First-principles data

When the reaction Ir(cod)(Cp)* → Ir(cyclo[CCHCHCHCH])(cod)* + H* on Ir(211) precovered with 7.7 O per nm² (1.82 nm² cell, cod: 1,5-cyclooctadiene) is calculated with harmonic transition-state theory on optB88-vdW//rev-vdW-DF2 (remark: the same calculation in rev-vdW-DF2 missed its lab check on clean surfaces' barriers; the barrier may be too low, as DFT didn't follow the whole path; may be too fast, as any rise to the separated fragments isn't counted), the log10 of the forward rate constant in s⁻¹ (200 °C) is 6.5, the log10 of the forward rate constant in s⁻¹ (300 °C) is 7.6 and the log10 of the forward rate constant in s⁻¹ (400 °C) is 8.3.

We ran ωB97M-V/C-PCM//B3LYP-D4 on the HfF3-NH2 + HCl reaction in water (Hf–N cleavage, cluster model of an oxidized Hf nitride surface) (with 3 extra waters treated explicitly, 1 mol L⁻¹ preassembled etchant, metal first coordinates the incoming group) (remark: this method missed its lab check; the metal has fewer neighbors than in many solids, so may react far more easily than its film; the metal may hold too few waters; ωB97M-V's barriers on metals are below measured ones) and found that its Gibbs energy barrier at 25 °C (largest rise from the reactants or any minimum reached first) is 39.1 kJ/mol and its log10 of the Eyring rate per bond in s⁻¹ (25 °C, 1 mol/L of preassociated etchant) is 6.0.

When interstitial B in luzonite Ga3AlAs4 (P-43m) (an ordered alloy) is calculated with r2SCAN with HSE06 band edges (remark: a lower state may be missing; a charge may not be stable), the zero phonon line (hole capture at charge 0) is 1.10 eV and the relaxation energy (hole capture at charge 0) is 0.77 eV.

We ran harmonic transition-state theory on rev-vdW-DF2 on the elementary step CH3C(CH2)OH* → CH3C(CH)OH* + H* on the Al/Cu-terminated η2-CuAl(001) surface, with cell axes ordered b < c < a (remark: this method missed its lab check on barriers) and found that its log10 of the forward rate constant in s⁻¹ (200 °C) is -0.9, its log10 of the forward rate constant in s⁻¹ (300 °C) is 1.7, its log10 of the forward rate constant in s⁻¹ (400 °C) is 3.6, its log10 of the backward rate constant in s⁻¹ (300 °C, per site at unit coverages) is 5.0 and its log10 of the reaction probability per collision from the gas (300 °C) is -1.7.

When an O atom (bonded to 3 Ga at 1.84 to 1.92 Å) in amorphous oxide of Ga and Zn in the atomic ratio 1:2 (melt-quench model no. 7, without defects) is calculated with HSE06 on r2SCAN geometries (remark: such values missed their lab check; a learned potential made the glass), the quadrupole coupling C_Q of ¹⁷O is 5.94 MHz.

We ran DFT (PBEsol) on the band of the O-H stretch of hydrogen-bonded OH bonded to Si (9 modes per cell) at the reacting site before the step O-H* + MoO2Cl2 → O-MoO2Cl* + HCl on OH-terminated 4H-SiC(0001) (one OH per surface Si atom) (computational cell 1.0 nm² in area) (remark: not checked against measurements; an idealized termination; rough, from few k-points) and found that its infrared intensity (per cell, summed over both in-plane directions) is 4000 km/mol.

When the gas-phase protolysis W(CH3)6 + HCl → W(CH3)5Cl + CH4 is calculated with transition-state theory with Eckart tunneling on PBE0-D3(BJ)//ωB97X-D3(BJ) (remark: the same calculation in ωB97M-V missed its lab check on rates), the log10 of the rate constant in cm³ molecule⁻¹ s⁻¹ (100 °C, high-pressure limit) is -18.6, the log10 of the rate constant in cm³ molecule⁻¹ s⁻¹ (200 °C, high-pressure limit) is -17.6, the log10 of the rate constant in cm³ molecule⁻¹ s⁻¹ (300 °C, high-pressure limit) is -16.9 and the log10 of the rate constant in cm³ molecule⁻¹ s⁻¹ (400 °C, high-pressure limit) is -16.5.

When an O atom (bonded to 2 Ga and 1 Zn; 3.55 Å from the defect) at interstitial H (charge +1; as a hydroxyl; nearest metals Ga at 2.4 Å, Zn at 2.6 Å, Ga at 2.7 Å, Ga at 2.9 Å and Zn at 3.0 Å) in amorphous 1:3:2 indium-gallium-zinc oxide is calculated with HSE06 on r2SCAN geometries (remark: such values missed their lab check; a learned potential made the glass), the quadrupole coupling C_Q of ¹⁷O is 5.83 MHz.